First-principles data

Q: What does PBEsol give for the (100) surface of PtPd2Ag6 (C2/m) (4.2 Å film)?
A: The calculated band gap is 0.00 eV.

Task: estimate the r2SCAN result for a (001) slab of VSiO₃ (around 10 Å in thickness, indices relative to the ordered structure's axes, outermost O exchanged for Se).
Answer: calculated band gap 0.21 eV

Q: What does PBEsol give for BeGeAs₂ (I4̄2d)?
A: The calculated band gap is 0.54 eV.

Task: estimate the HSE06 result for the (100) ThP₂S₆ surface (P4₂/m) (d_slab = 13.9 Å).
Answer: calculated band gap 0.00 eV

Task: estimate the HISS result for a (100) slab of CaMgSb₂ (approximately 9 Å in thickness, {100}-oriented with respect to the parent tetragonal axes).
Answer: calculated band gap 0.45 eV

Task: estimate the LDA result for La₂Cu₂O₅ (Pbam).
Answer: calculated band gap 0.00 eV

Q: What does HISS give for the (100) surface of BaAg2SiSe2Te2 (C2) (7.3 Å film)?
A: The calculated band gap is 2.77 eV.

Task: estimate the HSE06 result for the (001) HfGeO₄ surface (P2₁2₁2) (d_slab = 11.0 Å).
Answer: calculated band gap 3.41 eV

Q: What does PBEsol give for BeTlCl₃ (C2/m)?
A: The calculated band gap is 3.93 eV.

Task: estimate the rev-vdW-DF2 result for Sr₂Pt₂Sn (C2/c).
Answer: calculated band gap 0.00 eV

Q: What does HSE03 give for a (001) slab of Ag₄Cu₅ (approx. thickness: 12 Å, orientation: {531} (parent cubic basis), substitution: Rh for outermost Ag)?
A: The calculated band gap is 0.00 eV.

Task: estimate the HSEsol result for the (100) surface of Cs2PbCl2At2 (I4/mmm) (11.3 Å film).
Answer: calculated band gap 3.23 eV

Q: What does rMGGAC give for Sn₂Se₃ (R3̄c)?
A: The calculated band gap is 0.00 eV.

Task: estimate the HSEsol result for the (001) Sr₂SnS₃ surface (C2/c) (d_slab = 7.9 Å).
Answer: calculated band gap 2.70 eV

Q: What does HSE06 give for the (001) K₂VBr₆ surface (C2/m) (d_slab = 11.8 Å)?
A: The calculated band gap is 1.88 eV.

Task: estimate the PBEsol result for the (110) surface of WCr5 (C2/m) (11.0 Å film).
Answer: calculated band gap 0.00 eV

Q: What does HSE06 give for ordered Cd₀.₂₅Zn₀.₃₇₅Hg₀.₃₇₅S₀.₂₅Te₀.₇₅ (C2)?
A: The calculated band gap is 1.02 eV.

Task: estimate the HISS result for LaAlF6 (Fm-3m).
Answer: calculated band gap 10.40 eV

Q: What does HSE06 give for LaAg₈Te₆ (R3̄)?
A: The calculated band gap is 0.00 eV.

Task: estimate the sX-LDA result for the (010) ordered PbS₀.₂₅Se₀.₂₅Te₀.₅ surface (Cm) (d_slab = 6.6 Å).
Answer: calculated band gap 0.63 eV

Q: What does r2SCAN give for a (100) slab of RhPt₂Zn (~8 Å slab cut parallel to {110} of the tetragonal parent structure, with Ni occupying the outermost Pt sites)?
A: The calculated band gap is 0.00 eV.

Task: estimate the HSE06 result for the (010) surface of CaZr5N6 (C2/m) (4.9 Å film).
Answer: calculated band gap 0.00 eV

Task: estimate the HSE06 result for the (110) MgIr₄ surface (I4/m) (d_slab = 8.6 Å).
Answer: calculated band gap 0.00 eV

Task: estimate the HSE06 result for Sr4Ni2AgAuAl8 (Cm).
Answer: calculated band gap 0.00 eV